[PBE+rVV10L] CoFe (R3̄m, rhombohedral): net magnetization = 2.1 Bohr magnetons per atom; vs measured: CoFe (Pm-3m): saturation moment per atom = 2.5 μB (0 K)